Calculated properties

| compound | space group | functional | remark | result |
|---|---|---|---|---|
| Y₅SiTe₄ | I4/m, No. 87 | r²SCAN+rVV10 | - | 4d-projected electron count per Y site in the occupied bands 2.1; 3p-projected electron count per Si site in the occupied bands 3.3; band center ε_3p − EF of occupied Si states -2.18 eV; 5s-projected electron count per Te site in the occupied bands 1.6; band center ε_5s − EF of occupied Te states -12.72 eV; 5p-projected electron count per Te site in the occupied bands 4.5 |
| Zn₃RhSr₂ | Pmm2, No. 25 | r2SCAN | - | bulk modulus B0 47 GPa |
| PtIr₉Rh₂ | P4/mmm, No. 123 | r2SCAN | - | 4d-projected electron count per Rh site in the occupied bands 8.1; band center ε_4d − EF of occupied Rh states -3.65 eV; 5d-projected electron count per Ir site in the occupied bands 7.8; band center ε_5d − EF of occupied Ir states -3.80 eV; 5d-projected electron count per Pt site in the occupied bands 8.8; band center ε_5d − EF of occupied Pt states -4.62 eV |
| NaNpWO₈S | C2, No. 5 | r²SCAN+U | - | volume per atom 13 Å3/atom |
| orthorhombic CsClO₄ | - | HSE06 | - | theoretical min. direct gap 7.76 eV; theoretical electronic band gap Eg with SOC included 7.74 eV |
| Co₄TiGe₆ | I4̄2m, No. 121 | r2SCAN | - | Re(ε) at 633 nm 9.9; ε2 at 633 nm 21 |
| SnAgAsSe₃ | P2₁/m, No. 11 | r²SCAN+rVV10 | - | mh at 20° to [100] 0.37 mₑ; hole effective mass along the b axis 0.41 mₑ; hole mass mh at 15 degrees from [101] 1.3 mₑ |
| Bi₄Ba₈O₁₇ | Cm, No. 8 | r2SCAN | - | 5p-projected electron count per Ba site in the occupied bands 5.9; occupied Ba 5p band centre relative to the VBM -11.61 eV; 6s-projected electron count per Bi site in the occupied bands 1.2; occupied Bi 6s band centre relative to the VBM -8.97 eV; 6p-projected electron count per Bi site in the occupied bands 1.2; occupied Bi 6p band centre relative to the VBM -4.13 eV |
| SrCrO(AsO4) | C2/c | r²SCAN+U | - | ΔE to next VB (same spin) 0.00 eV |
| ThCe₃Cs₃Te₈ | R3̄m, No. 166 | r²SCAN+rVV10 | - | 5f-projected electron count per Th site in the occupied bands 0.6; occupied Th 5f band centre relative to the VBM -1.50 eV; 5s-projected electron count per Te site in the occupied bands 1.7; occupied Te 5s band centre relative to the VBM -10.54 eV; 5p-projected electron count per Te site in the occupied bands 4.7; occupied Te 5p band centre relative to the VBM -2.04 eV |
| NpCoPb₂O₈ | Cmmm, No. 65 | r²SCAN+U | - | theoretical band gap 1.4 eV |
| Co₃FeP₄ | Pm, No. 6 | r2SCAN | - | bulk modulus B0 211 GPa |
| Ga₃AgSc₄ | P4/mmm, No. 123 | r2SCAN | - | Sc 3d projected DOS at the Fermi level (states/eV per Sc atom) 0.94; Ag 4d projected DOS at the Fermi level (states/eV per Ag atom) 0.089; Ga 4s projected DOS at the Fermi level (states/eV per Ga atom) 0.014; Ga 4p projected DOS at the Fermi level (states/eV per Ga atom) 0.15 |
| NpZnCsTe₃ | Cmcm, No. 63 | HSE06 | - | theoretical band gap 1.5 eV |
| Sm₃NS₃ | Pnma, No. 62 | r2SCAN | 4f levels left out | hydrostatic pressure coefficient of the energy gap -75.9 meV/GPa; theoretical band-gap deformation potential dE_g/d ln V 4.86 eV; theoretical direct-gap volume deformation potential aV 4.86 eV; bulk modulus 64.0 GPa |
| LaYPtCu | Amm2 | r2SCAN | - | elastic stiffness constant C11 107 GPa; elastic stiffness constant C12 64.7 GPa; elastic stiffness constant C13 71.7 GPa; elastic stiffness constant C22 95.5 GPa; elastic stiffness constant C23 59.9 GPa; elastic stiffness constant C33 111 GPa |
| Mn2Si(P2O7)2 | C2/c | r²SCAN+U | - | mean atoms-in-molecules (AIM) basin volume for Mn 10.2 Å^3; mean atoms-in-molecules (AIM) basin volume for Si 2.7 Å^3; mean atoms-in-molecules (AIM) basin volume for P 2.8 Å^3; mean atoms-in-molecules (AIM) basin volume for O 16.1 Å^3 |
| HfDy₃Tl₃S₈ | R3̄m, No. 166 | r²SCAN+rVV10 | - | average QTAIM charge of Tl 0.65 e; average QTAIM charge of Dy 1.94 e; average QTAIM charge of Hf 2.26 e; average QTAIM charge of S -1.25 e |
| Sc11Mg9Pd4 | Cmmm | r2SCAN | - | shortest Sc–Pd distance 2.70 Å; shortest Mg–Pd distance 2.98 Å; nearest-neighbour spacing d(Mg–Mg) 3.03 Å; shortest Sc–Mg distance 3.05 Å |
| Ag3Au8In | P2/m | r2SCAN | - | ΔEf -0.1 eV/atom |
| GaVF3 | Pm-3m | r²SCAN+U | - | n-type DOS effective mass 1.2 mₑ; CB effective density of states at room temperature 3.2e+19 cm^-3; energy offset of the next same-spin conduction band 1.08 eV; effective mass of holes 27 mₑ; mdh* 48 mₑ; effective density of states in the valence band at room temperature 8.2e+21 cm^-3 |
| Cu₂BaSb₂ | I4/mmm, No. 139 | r2SCAN | - | average QTAIM charge of Ba 1.29 e; average QTAIM charge of Cu -0.04 e; average QTAIM charge of Sb -0.60 e |
| YDy₂K₃O₆ | C2/m, No. 12 | r2SCAN | 4f levels left out | energy above the hull (EAH) 0.0 meV atom⁻¹; ρ 5.43 g/cc |
| Al₃Au₃Mn₂ | P6₃/mcm, No. 193 | r2SCAN | - | plasma frequency 4.40 eV; r.m.s. Fermi speed 6.87 ×10⁵ m/s; resistivity–mean free path product (ρλ) 19.4 ×10⁻¹⁶ Ω m²; smallest principal plasma frequency 3.68 eV; largest principal value of ωp 5.58 eV; product of resistivity and electron mean free path along the most favourable axis 12.3 ×10⁻¹⁶ Ω m² |